C14 TaCo2 [P63/mmc], +1% biaxial strain in the (0001) plane by r2SCAN → out-of-plane strain ε⊥ for the (0001) orientation -0.722 %